Simulation summary

Compound	System	Method	Remark	Reacting Mo-O distance at the transition state [Å]	Reacting Cl-Si distance at the transition state [Å]	Reacting Mo-Cl distance at the transition state [Å]	Reacting O-Si distance at the transition state [Å]
amorphous SiO₂ with 4.1 OH/nm²	reaction [CH3O3S]* + MoO2Cl2 → Cl* + [CH3O3S]MoO2Cl at a full inhibitor layer of methanesulfonic acid (bound by MeSO3H + OH* → CH3SO3* + H2O; 3.4 per nm²), less one molecule per cell,, supercell area of 1.45 nm²	r²SCAN+rVV10	one patch of a glass that a learned potential made; the slab has a lower form	2.65	2.27	2.68	2.08